DFT results

Al2Au8Mg in P-1, neutral Al-site vacancy (V_{Al}), 33-atom cell / hybrid DFT (HSE06) / density of states within about 0.4 eV of the Fermi energy: 0.235 states/eV per atom
Ir3Ta in R-3m, Nb-for-Ta substitution (Nb_{Ta}) (site 1 of 2), 1 in 12 / DFT-LDA / density of states within about 0.4 eV of the Fermi energy: 0.424 states/eV per atom